Simulation summary

We ran r2SCAN with spin–orbit coupling on Na<sub>5</sub>AuSe<sub>12</sub> (P2<sub>1</sub>, No. 4) and found that its spin splitting of the valence band is 19 meV and its conduction-electron spin splitting is 4 meV. We ran r2SCAN with spin–orbit coupling on SnCl<sub>4</sub> (P2<sub>1</sub>/c, No. 14) and found that its spin splitting of the valence band is 0.00 meV, its VB spin-splitting coefficient α is 0.00 eV Å, its conduction-electron spin splitting is 0.00 meV and its spin-splitting parameter α of the conduction band is 0.00 eV Å. When ReCl3 (R-3m) is calculated with r2SCAN with spin–orbit coupling, the spin splitting of the valence band is 0.00 meV, the VB spin-splitting coefficient α is 0.00 eV Å, the conduction-electron spin splitting is 0.00 meV and the spin-splitting parameter α of the conduction band is 0.00 eV Å. We ran r2SCAN with spin–orbit coupling on InAsO<sub>4</sub>·H<sub>2</sub>O (P-1, No. 2) and found that its spin splitting of the valence band is 0.00 meV, its VB spin-splitting coefficient α is 0.00 eV Å, its conduction-electron spin splitting is 0.00 meV and its spin-splitting parameter α of the conduction band is 0.00 eV Å. We ran r2SCAN with spin–orbit coupling on Ba<sub>5</sub>Ge<sub>2</sub>Te<sub>2</sub> (Cmce, No. 64) and found that its spin splitting of the valence band is 0.00 meV, its VB spin-splitting coefficient α is 0.00 eV Å, its conduction-electron spin splitting is 0.00 meV and its spin-splitting parameter α of the conduction band is 0.00 eV Å. We ran r2SCAN with spin–orbit coupling on Rb<sub>2</sub>KZnBr<sub>5</sub> (I4/mcm, No. 140) and found that its spin splitting of the valence band is 0.00 meV, its VB spin-splitting coefficient α is 0.00 eV Å, its conduction-electron spin splitting is 0.00 meV and its spin-splitting parameter α of the conduction band is 0.00 eV Å. We ran r2SCAN with spin–orbit coupling on C<sub>7</sub>H<sub>5</sub>KOS (C2/c, No. 15) and found that its spin splitting of the valence band is 0.00 meV, its VB spin-splitting coefficient α is 0.00 eV Å, its conduction-electron spin splitting is 0.00 meV and its spin-splitting parameter α of the conduction band is 0.00 eV Å. We ran r2SCAN with spin–orbit coupling on NaLiLu2F8 (Cmcm) and found that its spin splitting of the valence band is 0.00 meV, its VB spin-splitting coefficient α is 0.00 eV Å, its conduction-electron spin splitting is 0.00 meV and its spin-splitting parameter α of the conduction band is 0.00 eV Å.